Calculated properties

HSE06 hybrid DFT gives Ca2RhH5 (space group I4mm) a calculated VBM–CBM gap of 1.45 eV. HSE06 hybrid DFT gives sodium copper gold arsenide (Na4CuAuAs2) (space group Pmma) a calculated smallest valence-to-conduction band separation at the same k-point of 0.84 eV. r2SCAN meta-GGA gives double perovskite Ca2ScNbO6 an enthalpy of formation of -3.42 eV atom⁻¹. HSE06 hybrid DFT predicts that orthorhombic antiperovskite Ca3GeO (space group Pnma) has a total magnetic moment per atom of 0.00 μ_B/atom. DFT (PBEsol) predicts that ordered PdCd0.5Zn0.5 (space group P4/mmm) has a total magnetic moment per atom of 0.00 μ_B/atom. r²SCAN+rVV10 predicts that lithium tin iodide (Li2SnI6) (space group P-31m) has an average electron effective mass of 0.53 m_e. r2SCAN meta-GGA gives K4ZnO2S (space group Cmmm) a mass per unit volume of 2.52 g/cc, an energy above the lowest-energy combination of other phases of 58 meV atom⁻¹ and a cohesive energy of 3.03 eV atom⁻¹. HSE06 hybrid DFT gives Sr2Ca2SbBr5 (space group Immm) a calculated VBM–CBM gap of 2.10 eV.